DFT (r2SCAN) gives orthorhombic HfPtZn(101) surface [Pnma] a surface energy γ of 1.55 J/m².

r2SCAN+rVV10 predicts that tetragonal Sc<sub>3</sub>Sb<sub>2</sub> [P4/nmm] has a crystal elongation from the Wulff construction of 1, a degree of flatness of the equilibrium particle shape of 1.236, a largest {hkl} Wulff area fraction of 56 %, a weighted surface energy γ̄ (Wulff shape) of 0.94 J/m², a ΔE<sub>f</sub> (5 nm particle) of -0.804 eV atom⁻¹ and a sphericity of the Wulff shape of 0.87.

DFT (r2SCAN) predicts that orthorhombic Ti<sub>4</sub>N [Cmmm] has a crystal elongation from the Wulff construction of 1.06, a degree of flatness of the equilibrium particle shape of 1, a largest {hkl} Wulff area fraction of 27 %, a weighted surface energy γ̄ (Wulff shape) of 2.225 J/m², a ΔE<sub>f</sub> (5 nm particle) of -0.586 eV atom⁻¹ and a sphericity of the Wulff shape of 0.95.

DFT (r2SCAN) predicts that Mg2Zn [Fm-3m] has a formation energy of 0.06 eV atom⁻¹.